Ra2ScWO6 (Fm-3m), neutral radium vacancy, 40-atom supercell | r2SCAN+SOC | near-Fermi-level density of states (DOS, window half-width ≈ 0.4 eV) 0.225 states/eV per atom
In3Se4 (R-3m), Pt substituting for In (6-fold site), 1 in 12 | DFT-HSE06 | near-Fermi-level density of states (DOS, window half-width ≈ 0.4 eV) 0.124 states/eV per atom
WC-type RuB | SCAN+rVV10 | near-Fermi-level density of states (DOS, window half-width ≈ 0.4 eV) 0.263 states/eV per atom
YRu6P4 (P-6m2), neutral phosphorus on the ruthenium site (11-fold site), 33-atom supercell | DFT-PBEsol | near-Fermi-level density of states (DOS, window half-width ≈ 0.4 eV) 0.416 states/eV per atom
Cu3Sn (P63/mmc), antimony replacing copper, sublattice concentration 1/18 | SG4 | near-Fermi-level density of states (DOS, window half-width ≈ 0.4 eV) 0.290 states/eV per atom
Ca4MgAu (F-43m), indium replacing magnesium, sublattice concentration 1/4 | DFT-r2SCAN | near-Fermi-level density of states (DOS, window half-width ≈ 0.4 eV) 0.826 states/eV per atom
Mn2FePd3Ni3 (R32) | DFT-HSE06 (remark: not the ground state) | near-Fermi-level density of states (DOS, window half-width ≈ 0.4 eV) 0.314 states/eV per atom | electron spin polarization in an energy window around EF -33.22 % | maximum atom-resolved spin moment 4.249 μ_B | ΔE_mix vs. P-6m2 FePdNi and P-6m2 MnPdNi -50.20 meV atom⁻¹
L12 Fe3Pt, gold replacing platinum, sublattice concentration 1/8 | DFT-PBEsol | near-Fermi-level density of states (DOS, window half-width ≈ 0.4 eV) 1.200 states/eV per atom | electron spin polarization in an energy window around EF -29.89 % | net spin magnetization integrated over the cell 64.62 μ_B | maximum atom-resolved spin moment 2.646 μ_B